Calculated properties

DFT-LDA gives O4 Si1 Ti1 in No. 65 (+1.6% (010) biaxial strain) (remark: without LO-TO splitting) a highest-frequency Γ mode without LO–TO splitting of 849 cm-1.
r²SCAN+rVV10+SOC gives NaAsF6 in R-3 a formation energy per atom of -2.6 eV atom⁻¹.